DFT results

Ca$_{4}$Cl$_{5}$P (C2/m) was studied in r2SCAN+rVV10, where its effective mass of electrons equals 0.57 m_0.